{"compound": "scandium indium nitride ScInN2", "space_group": "Pmm2, #25", "system": "(001) biaxial strain, ε = +0.75%", "method": "DFT-PBEsol", "distance from nitrogen to the furthest atom in its first coordination sphere [Å]": 2.337, "out-of-plane strain normal to (001) [%]": -0.438}